DFT results

formula & space group & system & theory & result \\
\hline
intermetallic ScZrV₂Bi₂ & I4mm, #107 & - & HSE12s & average volume per atom 20.3 Å³/atom \\
Al₂TaC₃ (aluminum tantalum carbide) & P3̄m1, #164 & at the lattice parameters of Zr₂TaC₃ & rev-vdW-DF2 & DOS within ~0.2 eV of E_F 0.303 states/eV per atom \\
La₅TiAl₂C₂ (lanthanum titanium aluminum carbide) & I4/mmm, #139 & - & GGA-PBEsol & bulk modulus K 69 GPa \\
NbZr₅C₆ (niobium zirconium carbide) & P3̄m1, #164 & - & SG4 & DOS within ~0.4 eV of E_F 0.226 states/eV per atom \\
SrMg5As4 & P-3m1 & - & HLE17 & conduction-band effective mass 0.43 m_0 \\
SnHfF6 & Fm-3m & - & WC & calculated E_g 4.70 eV \\
Al₄Ga₂N₃As₃ & Pmm2, #25 & - & GGA-PBEsol & polycrystalline shear wave velocity 3.508 km/s; θ_D^el 465.8 K \\
AlRuBiLaO₆ & R3, #146 & at 6 GPa & PBEsol+DMFT & largest long-lived d-shell local moment in the paramagnetic state 0.886 Bohr magnetons; instantaneous d-shell moment (maximum over sites) 1.366 Bohr magnetons \\
BaNi₂P₂ (barium nickel phosphide) & I4/mmm, #139 & +3.6% biaxial strain parallel to (001) & vdW-DF3-opt1 & average volume per atom 18.5 Å³/atom \\
intermetallic Mo₆PtIr & Pm3̄, #200 & - & vdW-DF-C09 & DOS within ~0.2 eV of E_F 1.205 states/eV per atom \\
Ba₂AuP (barium gold phosphide) & R3m, #160 & - & r2SCAN meta-GGA & average volume per atom 36.8 Å³/atom \\
TiTaNbC₃ (titanium tantalum niobium carbide) & P3̄m1, #164 & - & PET-OMat-S (machine-learned potential) & second-order elastic constant C44 196.4 GPa; Poisson's ratio (Hill) 0.238; speed of sound (longitudinal, polycrystalline) 7.556 km/s; polycrystalline shear wave velocity 4.433 km/s; θ_D^el 658.5 K \\